Calculated properties

Within HSE06+D3, PdSeO4 (#15) is found to have a net magnetic moment of 0.0 μB per atom.